First-principles data

Task: estimate the r2SCAN+rVV10 on rescaled r2SCAN geometries result for the V_B–O complex in niobium diboride [P6/mmm, #191] (remark: not checked against measurements; the real crystal is probably full of vacancies, unlike this ideal one).
Answer: log10 of the vacancy concentration per host atom required to trap 50% of the O at 100 °C -15.2, log10 of the vacancy concentration per host atom required to trap 50% of the O at 400 °C -8.9 and log10 of the vacancy concentration per host atom required to trap 50% of the O at 800 °C -6.0